Task: estimate the ωB97X-D3(BJ) result for the gas-phase silylation IrCl(CO)3 + Si2H6 → Ir(SiH3)(CO)3 + SiH3Cl.
Answer: Ir-Si bond length in the first product (bond formed by the reaction) 2.44 Å, Mayer bond order of the first product's new iridium–silicon bond 0.73, partial atomic charge (Hirshfeld) on Ir in product 1 -0.10 e, Si–Cl internuclear separation for the new bond in the second-listed product 2.05 Å, Si-Cl Mayer BO (bond formed, product 2) 1.13 and Hirshfeld charge on Si in the second product 0.34 e

Task: estimate the ωB97X-D3(BJ) result for the gas-phase silylation Ir(EtCp)(chd) + SiH4 → Ir(SiH3)(chd) + EtCpH (EtCpH: 1-ethylcyclopentadiene, chd: 1,3-cyclohexadiene).
Answer: Ir-Si bond length in the first product (bond formed by the reaction) 2.38 Å, Mayer bond order of the first product's new iridium–silicon bond 0.99, partial atomic charge (Hirshfeld) on Ir in product 1 0.13 e, H–C internuclear separation for the new bond in the second-listed product 1.11 Å and H-C Mayer BO (bond formed, product 2) 0.92

Q: What does ωB97X-D3(BJ) give for the gas-phase silylation Ir(acac)(CO)2 + Si2H6 → Ir(SiH3)(CO)2 + SiH3OC(CH3)(CHC(CH3)(O)) (acac: acetylacetonate)?
A: The Ir-Si bond length in the first product (bond formed by the reaction) is 2.30 Å, the Mayer bond order of the first product's new iridium–silicon bond is 1.12 and the partial atomic charge (Hirshfeld) on Ir in product 1 is -0.03 e.

Q: What does ωB97X-D3(BJ) give for gaseous Ir(SiH3)(CO)3 (name: tricarbonyl(silyl)iridium)?
A: The Ir-Si internuclear distance is 2.443 Å, the shortest Ir–C bond length (central atom to ligand) is 1.925 Å, the maximum centre-to-ligand Ir–C distance is 1.939 Å, the minimum C-Ir-C angle is 97 degrees, the maximum bond angle θ(C-Ir-C) is 166 degrees and the smallest ∠(C–Ir–Si) is 82 degrees.

Task: estimate the ωB97X-D3(BJ) result for gaseous Ir(SiH3) (name: (silyl)iridium).
Answer: Ir-Si internuclear distance 2.289 Å